Computed values

rhombohedral AlFe3Tb2 [R-3m, no. 166] / r2SCAN (remark: 4f moments left out) / magnetic moment: 0.0 μB/atom